DFT results

Task: estimate the r²SCAN+rVV10 result for the Ni2Si(101) [Pnma]/Cu3Sn(021) [Pmmn] interface.
Answer: interfacial work of separation 2.77 J m-2, minimum atom–atom distance between film and substrate 2.32 Å and work function of the film minus that of the substrate 0.457 eV

Task: estimate the r²SCAN+rVV10 result for the AlSb(100) [F-43m]/ZnIn2Te4(100) [I-4] interface.
Answer: interfacial work of separation 1.75 J m-2, minimum atom–atom distance between film and substrate 2.63 Å and potential step due to the interface dipole -0.0540 eV